Calculated properties

Q: What does r2SCAN with HSE06 band edges give for a H interstitial (Hᵢ) in CrK₃MnO₈ [R3m, No. 160] (remark: further charges may be stable; Its formation energy is below zero at every Fermi level, so either the crystal takes up this defect in bulk, or a competing phase that would limit it isn't listed)?
A: The number of unpaired spins in charge state +1 is 0.00 and the number of unpaired spins in charge state 0 is 1.

Task: estimate the r2SCAN+rVV10 result for a random alloy of SnS0.1Te0.9 [Pnma].
Answer: ΔH_mix 8.9 meV per atom, solid-solution interaction parameter W 0.198 eV per shared site, crystal density 6.22 g/cm³ and unit-cell volume increase over the Vegard value 0.7 %

Q: What does PBE0 give for a complex of F incorporated on the O sublattice and a missing O atom (FO–VO) in B1 MgO (remark: at or just beyond a band edge in HSE06)?
A: The ε(+/0) − Ev is 6.97 eV and the Ec − ε(+/0) is 0.31 eV.

Task: estimate the r2SCAN result for the (001) surface plane of CaLa₂O₆Pt [P2₁/c, No. 14] (top layer a half layer of La, then O, from the bulk band edges).
Answer: E_vac − E_VBM 3.4 eV

Task: estimate the HSE06 result for a random alloy of Ca3Ge0.381Sn0.619O [Pm-3m].
Answer: calculated band gap 0.4 eV

Q: What does r2SCAN give for a complex of C incorporated on the N sublattice and a missing N atom (CN–VN) in sinoite (N₂OSi₂) (remark: C_N–v_N can rearrange into a lower defect)?
A: The ε(3+/2+) − Ev is -0.26 eV and the ε(-/2-) − Ev is 3.89 eV.

Task: estimate the r2SCAN result for the (111) surface plane of InNi₃ [Pm3̄m, No. 221] (top layer InNi3, then InNi3).
Answer: surface energy γ 1.4 J/m²

Task: estimate the r2SCAN result for the (110) surface plane of YZn₁₂ [I4/mmm, No. 139] (top layer a half layer of Zn, then 2 Zn and 2 Zn and, on the other side, top layer a half layer of Zn, then 2 Zn and YZn₂).
Answer: mean surface energy γ 1.29 J/m² and mean tensile surface stress τ (in-plane average) 1.5 N/m

Task: estimate the r2SCAN result for the (110) surface of GdV2Al20 [Fd-3m] (ending in half a plane of VAl over 2 Al).
Answer: work function Φ 4.2 eV

Q: What does r2SCAN give for the (100) surface of Pd2AuBi [Fm-3m] (ending in AuBi over 2 Pd and, on the other side, ending in 2 Pd over AuBi)?
A: The mean surface energy γ is 1.07 J/m² and the mean tensile surface stress τ (in-plane average) is 0.8 N/m.

Task: estimate the r2SCAN with HSE06 band edges result for Sb incorporated on the Ge sublattice (SbGe) in GeP₄SiZn₂ [I4̄, No. 82].
Answer: ZPL energy for hole capture by the 0 charge state 1.51 eV, structural relaxation energy after a defect of charge 0 captures a hole 0.24 eV, average phonon energy ⟨ħω⟩ for hole trapping at a defect of charge 0 34 meV, lower bound on the Huang–Rhys factor S for hole capture in charge state 0 7.0, classical hole capture barrier from the configuration coordinate diagram (initial charge 0) 1.70 eV and emission peak energy for radiative hole capture in charge state 0 1.28 eV

Q: What does r2SCAN with HSE06 band edges give for Si incorporated on the Sb sublattice (SiSb) in Li₃O₆SbZn₂ [C2/m, No. 12] (in the growth that favours it most) (remark: further charges may be stable)?
A: The E_f(q = 0, EF = E_VBM) is 2.57 eV and the E_f(q = -1, EF = E_VBM) is 4.02 eV.

Q: What does r2SCAN give for the (100) surface plane of Al₄BaS₇ [Pmn2₁, No. 31] (top layer AlS₂, then Al₂S₂, from the bulk band edges)?
A: The E_vac − E_CBM is 3.0 eV.

Q: What does r2SCAN+rVV10 give for BaSr2Ir [Cm]?
A: The area-normalized exfoliation energy is 33.8 meV/Å^2, the exfoliation energy E_exf is 208 meV per atom, the exfoliation energy E_exf referenced to a more stable stacking sequence is 34.9 meV/Å^2, the monolayer density of states at the Fermi level is 0.84 per eV per atom and the vacuum level shift ΔE_vac across the layer is 0.25 eV.

Q: What does r2SCAN+U give for the (101̄) surface plane of monoclinic MnMoO₆Sr₂ (top layer O, then O and O, from the bulk band edges)?
A: The E_vac − E_VBM is 5.1 eV.

Q: What does r2SCAN+rVV10 with HSE06 band edges give for Tm vacancy in Na3Tm2InSe6 [C2/m] (remark: further charges may be stable)?
A: The zero-phonon line for electron capture in charge state -2 is 0.99 eV, the Franck–Condon relaxation energy on electron trapping by the -2 charge state is 0.40 eV, the mean phonon energy of the q → q − 1 electron-capture transition with q = -2 is 18 meV, the lower limit of the Huang-Rhys parameter for electron capture at q = -2 is 21.4, the classical barrier for nonradiative electron capture in the -2 charge state is 0.22 eV and the emission peak energy for radiative electron capture in charge state -2 is 0.59 eV.